Calculated properties

Q: What does LC-ωPBE-D3(BJ)/SMD//B3LYP-D4 give for the aqueous cleavage of the W-O bond of WO2(OH)-OWO2OH (a cluster model of WO3) by OH⁻ (2 further explicit waters, etchant at 1 mol/L, hydrolysis) (remark: this method missed its lab check; in ωB97M-V/SMD it lies below a neighboring minimum, so is no barrier from that side; includes the metal's uptake of water; the metal may hold too few waters; forms with a further bridge, which can be much lower, were left out)?
A: The free energy barrier to W–O bond breaking measured from the isolated reactants at 25 °C is -97.7 kJ mol⁻¹.

Q: What does LC-ωPBE-D3(BJ)/SMD//B3LYP-D4 give for the wet chemical oxidation of the Si-Si bond of Si(SiH3)(OH)2-SiH3 (Si cluster model) with aqueous H2SO5 (one-step oxidation mechanism, with 3 additional explicit waters, etchant as a preformed complex at 1 M) (remark: this method missed its lab check)?
A: The TS free energy vs. isolated reactants (2 new Si-O bonds, Si-Si and O-O cleaved, 2 H transfers) at 25 °C is 102.7 kJ mol⁻¹.

Q: What does LC-ωPBE-D3(BJ)/SMD//B3LYP-D4 give for the aqueous Si-N bond scission in Si(SiH3)3-NHSiH3, a silicon-rich nitride cluster, by H3PO4 (reactants plus 3 explicit H2O, etchant conc. 1 M, direct non-adduct route) (remark: this method missed its lab check; no saddle was found, so a constrained structure stands in for it)?
A: The Gibbs energy at 25 °C of the activated complex (forming Si···O, breaking Si···N) minus that of the isolated reactants is 52.4 kJ mol⁻¹.

Q: What does PBE0-D3(BJ)/SMD//B3LYP-D4 give for Ge-Si bond oxidation by H2O2 + HCl in water (SiGe, cluster model GeH2(SiH3)-SiH3) (one-step oxidation mechanism, with 3 additional explicit waters, etchant as a preformed complex at 1 M) (remark: this method missed its lab check)?
A: The ΔG‡ (separated-reactant reference), Ge-O and Si-O formation with Ge-Si and O-O rupture and 2 H transfers, 25 °C is 123.4 kJ mol⁻¹.

Q: What does ωB97M-V/SMD//B3LYP-D4 give for aqueous H2SO5 oxidation of the Ge–H bond in the SiGe model cluster GeH(SiH3)2–H (one-step oxidation mechanism, with 3 additional explicit waters, etchant as a preformed complex at 1 M) (remark: this method missed its lab check; probably too high, as this functional overestimates saddles with a long O-O bond)?
A: The GTS − G_reactants (separated reactants) for forming Ge-O and H-O, breaking Ge-H and O-O and transferring H, at 25 °C is 129.6 kJ mol⁻¹.

Task: estimate the LC-ωPBE-D3(BJ)/SMD//B3LYP-D4 result for the oxidation in water of the germanium–hydrogen bond of GeH(GeH3)2-H, a cluster representing germanium, by Cl2 (single-step oxidation in 1 M etchant, 3 extra water molecules treated explicitly) (remark: this method missed its lab check; no saddle was found, so a constrained structure stands in for it).
Answer: Gibbs energy of the transition state relative to the separated reactants (Ge-Cl forms, H-O forms, Ge-H breaks, Cl-Cl breaks and H transfer, 25 °C) 18.4 kJ/mol

Q: What does r2SCAN-D4/SMD//B3LYP-D4 give for the aqueous cleavage of the Si-Cl bond of Si(SiH3)3-Cl (a cluster model of silicon after a halogen's etch) by OH⁻ (6 further explicit waters, etchant at 1 mol/L, direct path with no adduct) (remark: this method missed its lab check; no saddle was found, so a constrained structure stands in for it)?
A: The Gibbs energy at 25 °C of the activated complex (forming Si···O, breaking Si···Cl, transfer of H) minus that of the isolated reactants is 30.6 kJ mol⁻¹.

Task: estimate the ωB97M-V/SMD//B3LYP-D4 result for the Si-Br cleavage reaction between the OH⁻ anion and halogen-etched silicon in aqueous media (cluster model: Si(SiH3)3-Br) (1 extra explicit H2O, 1 M etchant, direct path, no adduct) (remark: this method missed its lab check; no saddle was found, so a constrained structure stands in for it; in ωB97M-V/SMD it lies below a neighboring minimum, so is no barrier from that side; with so few waters the separated reactants lie too high, so the etchant seems too reactive).
Answer: Gibbs energy at 25 °C of the activated complex (forming Si···O, breaking Si···Br, transfer of H) minus that of the isolated reactants 27.2 kJ mol⁻¹

Q: What does r2SCAN-D4/SMD//B3LYP-D4 give for the aqueous oxidation of the Si-Ge bond of SiH2-Ge on an edge of a ten-atom cage cut from silicon and capped with H, as on a (100) face, with Si elsewhere (a cluster model of SiGe) by peracetic acid (single-step oxidation in 1 M etchant, 3 extra water molecules treated explicitly) (remark: this method missed its lab check; a structure keeps a stray imaginary mode)?
A: The Gibbs energy of the transition state relative to the separated reactants (Ge-O forms, Si-O forms, Si-Ge breaks, O-O breaks and H transfer, 25 °C) is 73.9 kJ/mol.

Task: estimate the ωB97M-V/C-PCM//B3LYP-D4 result for the aqueous oxidation of the Si-Si bond of SiF2-Si on an edge of a ten-atom cage cut from silicon and capped with H, as on a (100) face (a cluster model of silicon) by ClO⁻ (3 further explicit waters, etchant at 1 mol/L, one-step oxidation) (remark: this method missed its lab check; in ωB97M-V/SMD it lies below a neighboring minimum, so is no barrier from that side).
Answer: Gibbs energy of the transition state relative to the separated reactants (2 Si-O bonds form, Si-Si breaks and O-Cl breaks, 25 °C) 38.3 kJ/mol

Q: What does ωB97M-V/SMD//B3LYP-D4 give for the wet-chemical oxidation of the Si-H bond of edge SiH-H on an H-capped Si₁₀ cluster approximating a Si(100) surface, by H2O2 with added HCl, in water (one-step oxidation mechanism, with 3 additional explicit waters, etchant as a preformed complex at 1 M) (remark: this method missed its lab check; probably too high, as this functional overestimates saddles with a long O-O bond)?
A: The GTS − G_reactants (separated reactants) for forming Si-O and H-O, breaking Si-H and O-O and transferring H, at 25 °C is 140.4 kJ mol⁻¹.

Q: What does ωB97M-V/SMD//B3LYP-D4 give for the aqueous oxidation of the Si-H bond of SiH-H on an edge of a ten-atom cage cut from silicon and capped with H, as on a (100) face (a cluster model of silicon) by H2SO5 (one-step oxidation mechanism, with 3 additional explicit waters, etchant as a preformed complex at 1 M) (remark: this method missed its lab check; probably too high, as this functional overestimates saddles with a long O-O bond)?
A: The GTS − G_reactants (separated reactants) for forming Si-O and H-O, breaking Si-H and O-O and transferring H, at 25 °C is 139.8 kJ mol⁻¹.